DFT results

| Crystal | System | Functional | Remark | In-plane 2D polarization [pC/m] | Effective charge of a metal atom over its polar displacement [e] |
|---|---|---|---|---|---|
| monolayer SiGeTe$_{2}$ in the SnS structure, Si and Te on top, Ge and Te at the bottom | relaxed from a polar start | LDA | not checked against measurements; the polarization's branch is taken from another method; another form is lower than the polar one | 324 | 8.3 |